DFT results

Cs (Im-3m) by PET-MAD-S 1.6 (machine-learned potential) -> B0 2 GPa; vs measured: bulk modulus 2.03 GPa (bcc)
rock-salt SiC (Fm3̄m, #225) by r2SCAN -> heat of formation 0.47 eV/atom; vs measured: SiC (phase not stated): formation enthalpy -65.3 kJ/mol, or -0.338 eV/atom (298 K)
monoclinic CrCsP₂Se₇ (C2, #5), uniaxial strain ∥ [100]: -0.5% by MACE-MPA-0 (machine-learned potential) -> total energy per atom referenced to zero strain 0.085 meV atom⁻¹, tension-positive uniaxial stress -0.172 GPa
As2Te3, sheet by PBEsol+D3 -> conduction band minimum below the vacuum level 3.72 eV
orthorhombic Ni₂CoMn (Pmmm, #47), uniaxial strain ∥ [001]: -1% by CHGNet 0.3.0 (machine-learned potential) -> average volume per atom 11.0 A^3/atom
trigonal Ga₃InSe₃S (P3m1, #156), uniaxial strain ∥ [11̄00]: +3% by PET-MAD-S 1.6+D3(BJ) (machine-learned potential) (remark: without LO-TO splitting) -> highest Γ-point phonon frequency 307 cm⁻¹
cubic Zn₃Zr (Pm3̄m, #221), with the lattice vectors of TiZn₃ by PBEsol -> electronic DOS in a window of about ±0.2 eV centered on the Fermi energy 0.595 states/eV per atom, average electron speed at the Fermi level 4.478 10⁵ m/s, shear modulus (VRH average) 71.67 GPa, Hill-averaged Young's modulus 189.3 GPa, elastic constant C11 226.3 GPa, elastic constant C12 151.2 GPa
tetragonal SnInMn₆C₂ (P4/mmm, #123) by SevenNet-0 (machine-learned potential) -> elastic constant C44 37.84 GPa
rhombohedral BiAgS₂ (R3̄m, #166), uniaxially strained by +3.6% along [112̄0], zero transverse strain by PBEsol (remark: without LO-TO splitting) -> highest Γ-point phonon frequency 239 cm⁻¹
tetragonal GeScBiTe₄ (I4̄m2, #119) by LAK -> calculated band gap Eg 0.00 eV
rhombohedral SnSiP₂ (R3m, #160) by rev-vdW-DF2 -> heat of formation -0.01 eV/atom
monoclinic Ti₂SiGe (C2/m, #12), ε_biax = +1.2% in the (001) plane by PBE -> calculated band gap Eg 0.00 eV